Computed values

TaMn2S6 (space group C2/m) by r2SCAN meta-GGA -> density of states within about 0.4 eV of the Fermi level 0.433 states/eV per atom, spin polarisation near the Fermi level -22.75 %, largest spin moment on one atom 2.835 μB
trigonal Ga4Al2N5Sb (space group P3m1) by r2SCAN+rVV10 -> density of states within about 0.4 eV of the Fermi level 0.091 states/eV per atom
monoclinic Ba2Sr3Pd (space group C2/m) by WC -> density of states within about 0.4 eV of the Fermi level 0.869 states/eV per atom
monoclinic MgHf2In (space group C2/m) by DFT (PBEsol) -> density of states within about 0.4 eV of the Fermi level 0.824 states/eV per atom, highest zone-centre vibration of the computed cell 271.0 cm⁻¹
tetragonal TaCu2 (space group I4/mmm) by DFT (PBEsol) -> density of states within about 0.4 eV of the Fermi level 0.717 states/eV per atom, shear modulus (Hill average) 52.08 GPa, Young's modulus (Hill average) 142.8 GPa, highest zone-centre vibration of the computed cell 231.0 cm⁻¹, Drude plasma energy (mean over directions) 7.312 eV, Drude plasma energy (in the basal plane) 7.845 eV
tetragonal In2Y6Ga3Si (space group I4mm) by TM -> density of states within about 0.4 eV of the Fermi level 0.641 states/eV per atom
TaTiSi4 (space group F222) by DFT (PBEsol) -> density of states within about 0.4 eV of the Fermi level 0.283 states/eV per atom, highest zone-centre vibration of the computed cell 428.7 cm⁻¹, energy of mixing from TiSi2 and TaSi2 in the Fddd structure -19.79 meV/atom
La3SbBiAs (space group C2/c), at 1 GPa by optB88-vdW -> density of states within about 0.4 eV of the Fermi level 0.192 states/eV per atom